First-principles data

Cu$_{2}$C$_{2}$N$_{2}$TeSe (P3m1) | HSE | calculated band gap: 2.28 eV
AuHg$_{2}$GaTe$_{4}$ (I-4) | PBEsol+D3(BJ) | calculated band gap: 0.00 eV
Al$_{8}$As$_{7}$Sb (I-42m) | GW (G0W0 from r2SCAN) | calculated band gap: 2.04 eV
CdClI (P2$_{1}$/m) | HSE06+D3 | calculated band gap: 3.47 eV
Rb$_{2}$PdS$_{2}$ (Cmc2$_{1}$) | HSE | calculated band gap: 2.29 eV
Ba4Mg3Zn (P4/mmm) | HSE | calculated band gap: 0.00 eV
Ti3S4SeTe (P3m1) | HSE12 | calculated band gap: 0.00 eV
Hg$_{4}$S$_{3}$Se (P3m1) | r²SCAN | calculated band gap: 0.00 eV
Mg$_{2}$CdZn$_{2}$Se$_{5}$ (I-4m2) | PBEsol+U | calculated band gap: 1.52 eV
La2NiSb (Pnma), +2% uniaxial strain along [001] | HSE | calculated band gap: 0.00 eV
YCuSTe (P2$_{1}$/c), shear strain of +0.75% between the [010] and [100] directions | GGA-PBEsol | calculated band gap: 0.48 eV
Pu$_{4}$SeS$_{3}$ (Pm-3m), (001) in-plane biaxial strain of +0.8% | GGA-PBEsol | calculated band gap: 0.00 eV
Sb$_{4}$MnSe$_{8}$ (R-3m), cell parameters taken from Ti$_{4}$MnSe$_{8}$ | HSE | calculated band gap: 0.00 eV
In$_{2}$Al$_{4}$P$_{5}$Sb (P3m1) | M06-SX | calculated band gap: 0.94 eV
WMoPd$_{4}$ (P4/mmm), shear strain of +3% between the [001] and [110] directions | r2SCAN+rVV10 | calculated band gap: 0.00 eV
Ba$_{4}$TeSI$_{2}$ (P2/m) | HSE | calculated band gap: 0.00 eV